Simulation summary

## C on O's site in a stack of monoclinic HfO2(010) between TiN(001) electrodes, 9.3 Å from the electrode's outer plane at interface 1, in the monoclinic HfO2, at a site bonded to 3 Hf, 9.4×10¹³ per cm²
r2SCAN results
remark: one site in one model; includes a wider rearrangement of the stack; a lone defect's would differ; not checked against measurements
formation energy for an electron chemical potential equal to the electrode Fermi level, using graphite and gas-phase O₂ molecules as references: 7.16 eV